Calculated properties

1. Cu2HgSnSe3Te [Cm], neutral vacancy on the Sn sublattice, 32-atom cell: PBEsol mean density of states in a window of roughly ±0.4 eV centred on EF 0.467 states/eV per atom
2. Cr2RhN [P-6m2], neutral vacancy on the N sublattice, 36-atom cell: LDA mean density of states in a window of roughly ±0.4 eV centred on EF 0.986 states/eV per atom
3. Sc2TaC2 [C2/c]: r2SCAN mean density of states in a window of roughly ±0.4 eV centred on EF 0.378 states/eV per atom, G_VRH 113.7 GPa, VRH-averaged elastic modulus E 271.9 GPa, polycrystalline Poisson's ratio ν (Hill average) 0.196, speed of sound (longitudinal, polycrystalline) 6.683 km/s, transverse sound velocity vt of the polycrystalline aggregate 4.111 km/s
4. δ-Pd2Al3 [P-3m1], Zr substituting for Al (6-fold site), 5.56% Zr: optB88-vdW mean density of states in a window of roughly ±0.4 eV centred on EF 0.290 states/eV per atom
5. IrAl3 [P63/mmc], In substituting for Al (3-fold site), 16.7% In: r2SCAN mean density of states in a window of roughly ±0.4 eV centred on EF 0.216 states/eV per atom
6. NbAu2 [P6/mmm], Sn replacing Au, 1 in 18: HSE06 mean density of states in a window of roughly ±0.4 eV centred on EF 0.416 states/eV per atom
7. In2GaAsSb2 [F222]: r2SCAN mean density of states in a window of roughly ±0.4 eV centred on EF 0.399 states/eV per atom
8. ScZrTe [P4/nmm]: r2SCAN mean density of states in a window of roughly ±0.4 eV centred on EF 0.646 states/eV per atom